{"compound": "hafnium zirconium iridium antimonide (HfZrIr2Sb2)", "space_group": "P-4m2", "system": "(1 1 3) surface", "method": "r2SCAN meta-GGA", "specific surface energy [J/m^2]": 1.92}
{"compound": "LaMg3Pd2 intermetallic", "space_group": "P6/mmm", "system": "(11-20) surface", "method": "r2SCAN meta-GGA", "specific surface energy [J/m^2]": 0.95}
{"compound": "scandium indium sulfide (Sc2InS4)", "space_group": "Fd-3m", "system": "(3 1 1) surface", "method": "r2SCAN meta-GGA", "specific surface energy [J/m^2]": 0.47}
{"compound": "CaNd3Te4", "space_group": "R-3m", "system": "(10-17) surface", "method": "r2SCAN meta-GGA", "specific surface energy [J/m^2]": 0.57}
{"compound": "Rb3Au3Zn4", "space_group": "P-3m1", "system": "(10-12) surface", "method": "r2SCAN meta-GGA", "specific surface energy [J/m^2]": 0.49}
{"compound": "BPH6 (2 1 0)", "space_group": "Pmn2_1", "method": "r²SCAN+rVV10", "specific surface energy [J/m^2]": 0.12}
{"compound": "ZnHf2Zr3Ta2O16 (2 1 1)", "space_group": "P1", "method": "r2SCAN meta-GGA", "specific surface energy [J/m^2]": 1.26}
{"compound": "Bi(CO3)F (0 1 3)", "space_group": "Amm2", "method": "r²SCAN+rVV10", "remark": "may be polar", "specific surface energy [J/m^2]": 0.65}
{"compound": "CuAu-ordered InAlAs2 (1 1 0)", "space_group": "P-4m2", "method": "r²SCAN+rVV10", "specific surface energy [J/m^2]": 1.06}
{"compound": "ZrPt3 intermetallic", "space_group": "R-3m", "system": "(0001) surface", "method": "r²SCAN+rVV10", "specific surface energy [J/m^2]": 2.19}
{"compound": "iridium silicide (Ir2Si3)", "space_group": "P6_3/mmc", "system": "(10-10) surface", "method": "r2SCAN meta-GGA", "specific surface energy [J/m^2]": 1.43}
{"compound": "Au3Hg intermetallic", "space_group": "P-3m1", "system": "(10-10) surface", "method": "r2SCAN meta-GGA", "specific surface energy [J/m^2]": 0.46}